{"formula": "Ta2MoCO2", "sg": "Pm", "case": "constrained to the Ta2MoCN2 lattice", "xc": "r2SCAN+D3(BJ)", "density of states within about 0.2 eV of the Fermi energy [states/eV per atom]": 0.574}
{"formula": "hafnium(IV) telluride", "sg": "P6_3mc", "case": "under 6 GPa pressure", "xc": "r2SCAN meta-GGA", "density of states within about 0.2 eV of the Fermi energy [states/eV per atom]": 0.278}